Calculated properties

ωB97M-V//ωB97X-D3(BJ) predicts that the gas-phase dissociative ionization e⁻ + CH2=C=O → CO + CH2⁺ + 2 e⁻ (parent molecule: ketene) has an E$_{th}$ (thermochemical, 0 K) of 13.68 eV.

r²SCAN-D4//ωB97X-D3(BJ) predicts that the gas-phase dissociative ionization e⁻ + cod → C8H11⁺ (SMILES [CH]1/C=C\CC/C=C\C1) + H + 2 e⁻ (parent molecule: 1,5-cyclooctadiene) has an E$_{th}$ (thermochemical, 0 K) of 10.13 eV.

ωB97M-V//ωB97X-D3(BJ) predicts that the gas-phase ion-pair formation e⁻ + InF3(thf) → InF2(thf)⁺ + F⁻ + e⁻ (thf: tetrahydrofuran) (remark: not checked against measurements) has an E$_{th}$ (thermochemical, 0 K) of 8.63 eV.

ωB97M-V//ωB97X-D3(BJ) gives the gas-phase ion-pair formation e⁻ + SiH3(SiMe3) → SiH2(SiMe3)⁺ + H⁻ + e⁻ (remark: not checked against measurements) an E$_{th}$ (thermochemical, 0 K) of 9.94 eV.

ωB97M-V//ωB97X-D3(BJ) predicts that dissociative electron attachment to gas-phase CHClI yielding CHCl⁻ + I (remark: not checked against measurements) has an E$_{th}$ (thermochemical, 0 K) of 1.07 eV.

ωB97M-V//ωB97X-D3(BJ) gives the gas-phase dissociative ionization e⁻ + SiH2(OMe)2 → SiH2(OMe)⁺ + OCH3 + 2 e⁻ (remark: not checked against measurements) an E$_{th}$ (thermochemical, 0 K) of 11.92 eV.

r²SCAN-D4//ωB97X-D3(BJ) gives dissociative ionization of gaseous Rh(OAc)$_3$ to Rh(OAc)$_2$⁺ + OAc + 2e⁻ by electron impact (remark: not checked against measurements; a ground state's spin is unsure) an E$_{th}$ (thermochemical, 0 K) of 11.35 eV.

r²SCAN-D4//ωB97X-D3(BJ) predicts that the gas-phase dissociative electron attachment e⁻ + Ru(C6H6)(C4H6) → Ru(C6H6)⁻ + 1,3-C4H6 (ligand: butadiene) (remark: not checked against measurements) has an E$_{th}$ (thermochemical, 0 K) of 2.99 eV.